Calculated properties

Q: What does PBE0-D3(BJ)/SMD//B3LYP-D4 with no outer waters give for the aqueous conversion of [Sr(C2H7O7P2)(H2O)7]⁺ (capped square antiprismatic, singlet, ligand bound by 2 phosphoryl O, protonated at alcohol O and phosphoryl O ×3) to [Sr(C2H7O7P2)(H2O)4]⁺ (pentagonal bipyramidal, singlet, ligand bound by 1 alcohol OH and 2 phosphoryl O, protonated at coordinated alcohol O and phosphoryl O ×3) (balanced by liquid water; ligand, in any protonation state: 1-hydroxyethane-1,1-diphosphonate) (remark: not checked against measurements)?
A: The ΔG°(25 °C) is -21.8 kJ/mol.

Q: What does ωB97M-V/SMD//B3LYP-D4 with no outer waters give for the aqueous conversion of [Mn(C2H4NO2)2(H2O)2] (distorted octahedral, sextet, ligand bound by 2 amine N and 2 carboxyl O) to [Mn(C2H4NO2)2(H2O)3] (octahedral, sextet, ligand bound by 1 amine N and 2 carboxyl O) (balanced by liquid water; ligand, in any protonation state: glycinate) (remark: not checked against measurements)?
A: The ΔG°(25 °C) is 19.8 kJ/mol.

Q: What does ωB97M-V/SMD//B3LYP-D4 with 12 explicit outer waters and a learned potential's vibrations give for the aqueous conversion of [Hf(C5H9NO2)(OH)4(H2O)] (octahedral, singlet, ligand bound by 1 carboxyl O, protonated at amine N) to [Hf(C5H8NO2)(OH)3(H2O)] (octahedral, singlet, ligand bound by 1 amine N and 1 carboxyl O) (balanced by liquid water; ligand, in any protonation state: L-prolinate) (remark: not checked against measurements; unsure by about 10 kJ/mol)?
A: The ΔG°(25 °C) is 3.0 kJ/mol.